Computed values

compound; system; theory; result
second transition state of Sc-O bond breaking during aqueous etching of Sc2O3 with HCl (modeled by the ScCl2(H2O)-OSc(OH)2(H2O) cluster); "3 further explicit waters, etchant at 1 mol/L, its parts already together, a path on which the metal first binds the new group; at this point: Sc-O breaks"; B3LYP-D4/C-PCM; "Sc(central)–O(leaving) bond length 3.059 angstrom; magnitude of the imaginary wavenumber 88 cm-1"
transition state of the gas-phase protolysis Sc(acac)3 + HI → Sc(acac)2I + Hacac; "singlet path, step 1 of 2; Hacac: acetylacetone (enol), acac: acetylacetonate"; ωB97X-D3(BJ); "r(Sc–O) of the scissile bond 2.09 angstrom; Mayer bond order of the Sc–O bond broken in the reaction 0.71; r(H–I) of the scissile bond 1.81 angstrom; Mayer bond order of the H–I bond broken in the reaction 0.72; d(Sc–I) for the bond formed by the reaction 4.47 angstrom; Sc–I Mayer BO (bond made in the reaction) 0.00"
second saddle point on the path by which HF and H3O⁺ together cleave the Sc–O bond of the Sc2O3 model compound Sc(OH)2(H2O)-OSc(OH)2(H2O) in water; "3 further explicit waters, etchant at 1 mol/L, its parts already together, a path on which the metal first binds the new group; at this point: Sc-O breaks"; B3LYP-D4/C-PCM; "Sc(central)–O(leaving) bond length 2.918 angstrom; magnitude of the imaginary wavenumber 96 cm-1"